[rev-vdW-DF2] clean cobalt (0001) surface, ordered monolayer of the carboxylic acid C5H10O2 (R-COOH → RCOO* + ½ H2, R = butyl), coverage 5.44 molecules nm⁻², 2 per surface cell: number of gauche bonds in the tails = 0 per cell, mean number of bonds to the surface = 2 per molecule, mean bond length from the molecule's O to the surface's Co = 1.98 Å
[CCSD(T)//PBE0-D3(BJ)] gas-phase reaction BMeF2 → BF2 + Me (remark: not checked against measurements): bond dissociation enthalpy at 298 K = 455.7 kJ/mol